Task: estimate the rev-vdW-DF2//r2SCAN+rVV10 result for the reaction O-H* + HfCl4 → O-HfCl3* + HCl (first ligand exchange) on hydroxylated m-HfO2(-111) (2.3 terminal OH nm⁻², 2.3 bridging OH nm⁻²) (1.31 nm² slab cell) (remark: r2SCAN+rVV10 missed its lab check on barriers).
Answer: overall energy barrier including desorption (largest rise from any state to a later one) 1.06 eV

Task: estimate the RPBE//r2SCAN+rVV10 result for the reaction O-SiH2(NHtBu)* + OH → O-SiH2(OH)* + NHtBu (ligand's substitution by a radical; following O-H* + SiH2(NHtBu)2 → O-SiH2(NHtBu)* + tBuNH2; the grafted Si is bonded to one O of the surface) on α-cristobalite SiO2(101) with single silanols (one OH per surface Si) at 4.9 per nm² (1.63 nm² slab cell) (remark: not checked against measurements; no saddle was found).
Answer: overall energy barrier including desorption (largest rise from any state to a later one) 0.21 eV